Simulation summary

| compound | symmetry | case | functional | remark | result |
|---|---|---|---|---|---|
| Bi2InSbS2Te4 | - | neutral Bi-on-S antisite (next to 3 Bi, 2 In and 1 Sb) in a sheet, 20-atom cell | GGA-PBEsol | doubtful: the moment doesn't fit the electron count, so bands are partly filled on this k-mesh | net spin moment of the cell 0.776 μB; largest spin moment on one atom 0.100 μB |
| B20 RuSi | - | Ru-site Fe, 1 in every 32 substituted | GGA-PBEsol | - | calculated gap between filled and empty levels 0.190 eV |
| CdMgTe2 | I-42d | - | PET-MAD-S 1.6+D3(BJ) (machine-learned potential) | - | formation energy -0.8 eV/atom |
| Si4C3Ge | Amm2 | Ge-site As, 1 in every 4 substituted | r²SCAN | - | lattice constant a 3.151 Å; lattice constant b 6.659 Å; lattice constant c 9.462 Å; mean distance from the doped site to its 4 nearest neighbours 2.263 Å; change in volume per atom -1.554 % |
| α-Zr | P6_3/mmc | neutral interstitial Zr, 36-atom cell, μ_i = μ_i(pure element) | GGA-PBEsol | - | formation energy 3.2 eV |
| Pd | - | neutral C interstitial, 27-atom supercell | GGA-PBEsol | doubtful | density of states within about 0.4 eV of the Fermi level 1.324 states/eV per atom |
| AlB2-type YB2 | P6/mmm | neutral vacancy on the Y sublattice, supercell of 24 atoms, under yttrium-rich conditions | r²SCAN | - | formation energy 4.7 eV |
| Sc2In2AlN5 | R3m | neutral interstitial N, 40-atom supercell | GGA-PBEsol | doubtful | net spin moment of the cell 0.373 μB; largest spin moment on one atom 0.097 μB |
| Sb2SeTe2 | - | two-dimensional (2D) nanosheet | HSE | doubtful | ionization energy 5.8 eV |
| Nb2CN | P4/mmm | (110) face, 6.6 Å thick | GGA-PBEsol | - | surface energy 1.6 J/m2 |
| RuCoSi2 | P21 | (001) surface, 4.6 Å film | GGA-PBEsol | - | surface energy 2.2 J/m2 |
| CsRbNaScF6 | F-43m | Cs-site Ba, 1 in every 4 substituted | LDA | - | calculated widest gap near the Fermi level 6.847 eV; calculated gap between filled and empty levels 0.000 eV |